Crystal & System & Functional & Remark & Quadrupole coupling C_Q of ¹⁷O [MHz] & Field-gradient asymmetry η \\
\hline
amorphous InGaZnO4 & O atom (bonded to 1 Ga and 3 Zn at 1.81 to 2.19 Å), defect-free, quenched sample 1 & r2SCAN meta-GGA & such values missed their lab check; a learned potential made the glass & -3.39 & 0.84 \\